Calculated properties

Calculations on the recoil ejection of F from the surface of initially bare Si(100), with buckled dimers (p(2×2)), then modified (added HF: 6.8 per nm²) (kick along the outward normal to the F atom, which has 1 F-Si bond to the surface and is outermost, 1.18 nm² cell at 0 K, one trajectory after a recoil of 8.629 eV) with r²SCAN molecular dynamics yield a fluorine height increase Δh at 75.25 fs of 3.54 Å.